With transition-state theory on optB88-vdW//r2SCAN+rVV10, we obtain for RuO4 adsorbed on a full inhibitor layer of benzotriazole (bound by benzotriazole + OH* → C6H4N3* + H2O; 2.1 per nm²) on amorphous SiO2 with 4.1 OH per 100 Å² of surface (1.45 nm² surface unit cell, gas-phase pressure of 10 Pa) (remark: not checked against measurements; one patch of a glass that a learned potential made; the slab has a lower form; with estimated vibrations) a base-10 logarithm of the equilibrium fractional coverage of the intact adsorbate at 250 °C, without reactions of -5.2.
With transition-state theory on ωB97M-V//r2SCAN+rVV10, we obtain for HfCl4 adsorbed on a full inhibitor layer of acetic acid (bound by AcOH + NH2* → C2H3O2* + NH3; 4.3 per nm²), less one molecule per cell, on amorphous Si3N4 with 4.3 NH2 and 4.3 NH per 100 Å² of surface (1.16 nm² surface unit cell, gas-phase pressure of 10 Pa) (remark: not checked against measurements; one patch of a glass that a learned potential made; the slab has a lower form; with estimated vibrations) a base-10 logarithm of the equilibrium fractional coverage of the intact adsorbate at 250 °C, without reactions of 0.0.
Calculations on Mo(CO)6 adsorbed on a full inhibitor layer of C6H6 (bound by C6H6 → C6H5* + ½ H2; 2.6 per nm²) on clean molybdenum (110) surface (1.54 nm² surface unit cell, gas-phase pressure of 10 Pa) with transition-state theory on optB88-vdW//r2SCAN+rVV10 (remark: not checked against measurements; it binds more strongly between the inhibitors; with estimated vibrations) yield a base-10 logarithm of the equilibrium fractional coverage of the intact adsorbate at 250 °C, without reactions of -7.3.
Calculations on methylsilane adsorbed on Si(110), with one H on each top Si atom (1.25 nm² cell, gas at 10 Pa) with transition-state theory on HSE06-D3(BJ)//r2SCAN+rVV10 (remark: not checked against measurements) yield a base-10 logarithm of the equilibrium fractional coverage of the intact adsorbate at 250 °C, without reactions of -8.3.
With transition-state theory on r2SCAN+rVV10, we obtain for Mo(CO)6 adsorbed on a full inhibitor layer of 2,2,6,6-tetramethyl-3,5-heptanedione (enol) (bound by Hthd → C11H19O2* + ½ H2; 1.3 per nm²), less one molecule per cell, on clean tungsten (110) surface (1.48 nm² surface unit cell, gas-phase pressure of 10 Pa) (remark: not checked against measurements; the adsorbed molecule has taken so much charge that it has all but reacted; with estimated vibrations) a base-10 logarithm of the equilibrium fractional coverage of the intact adsorbate at 250 °C, without reactions of 0.0.
Calculations on bis(ethylcyclopentadienyl)ruthenium adsorbed on a full inhibitor layer of aniline (bound by aniline → C6H6N* + ½ H2; 1.9 per nm²) on clean ruthenium (0001) surface (1.57 nm² surface unit cell, gas-phase pressure of 10 Pa) with transition-state theory on optB88-vdW//r2SCAN+rVV10 (remark: not checked against measurements; with estimated vibrations) yield a base-10 logarithm of the equilibrium fractional coverage of the intact adsorbate at 250 °C, without reactions of -4.1.
With transition-state theory on optB88-vdW//r2SCAN+rVV10, we obtain for MoF6 adsorbed on OH/4H-SiC(0001) (one OH on every first-layer Si) (0.98 nm² surface unit cell, gas-phase pressure of 10 Pa) (remark: not checked against measurements; an electron probably moves on adsorption; on the hexagonally stacked one of this polytype's two terraces) a base-10 logarithm of the equilibrium fractional coverage of the intact adsorbate at 250 °C, without reactions of -7.8.
With transition-state theory on optB88-vdW//r2SCAN+rVV10, we obtain for tetrakis(ethylmethylamido)hafnium adsorbed on a full inhibitor layer of pyridine (bound by pyridine → C5H4N* + ½ H2; 4.7 per nm²) on clean copper (111) surface (1.48 nm² surface unit cell, gas-phase pressure of 10 Pa) (remark: not checked against measurements; with estimated vibrations) a base-10 logarithm of the equilibrium fractional coverage of the intact adsorbate at 250 °C, without reactions of -8.3.
With transition-state theory on optB88-vdW//r2SCAN+rVV10, we obtain for bis(ethylcyclopentadienyl)ruthenium adsorbed on chlorinated m-HfO2(-111) (2.3 terminal Cl/nm², 6.9 bridging Cl/nm²) (1.31 nm² surface unit cell, gas-phase pressure of 10 Pa) (remark: not checked against measurements; includes the strain of a crowded layer) a base-10 logarithm of the equilibrium fractional coverage of the intact adsorbate at 250 °C, without reactions of -5.9.
Calculations on MoO2Cl2 adsorbed on a full inhibitor layer of (diethylamino)trimethylsilane (bound by SiMe3(NEt2) + H* → SiC3H9* + C4H11N; 2.7 per nm²), less one molecule per cell, on amorphous Al2O3 with 7.2 OH per nm² (1.11 nm² cell, gas at 10 Pa) with transition-state theory on rev-vdW-DF2//r2SCAN+rVV10 (remark: not checked against measurements; one patch of a glass that a learned potential made; the slab has a lower form; with estimated vibrations) yield a base-10 logarithm of the equilibrium fractional coverage of the intact adsorbate at 400 °C, without reactions of -6.6.
Calculations on bis(acetylacetonato)dioxomolybdenum adsorbed on AlN(0001) with 0.75 ML NH2 + 0.25 ML NH3 on the surface Al atoms (1.00 nm² surface unit cell, gas-phase pressure of 10 Pa) with transition-state theory on HSE06-D3(BJ)//r2SCAN+rVV10 (remark: not checked against measurements; crowded by its periodic images; the polar slab has an unscreened field) yield a base-10 logarithm of the equilibrium fractional coverage of the intact adsorbate at 250 °C, without reactions of -5.5.
With transition-state theory on optB88-vdW//r2SCAN+rVV10, we obtain for tricarbonyl(trimethylenemethane)ruthenium adsorbed on a full inhibitor layer of ethanol (bound by EtOH + OH* → C2H5O* + H2O; 4.7 per nm²) on amorphous Ta2O5 with 4.7 OH per 100 Å² of surface (1.27 nm² surface unit cell, gas-phase pressure of 10 Pa) (remark: not checked against measurements; one patch of a glass that a learned potential made; the slab has a lower form; with estimated vibrations) a base-10 logarithm of the equilibrium fractional coverage of the intact adsorbate at 250 °C, without reactions of -8.0.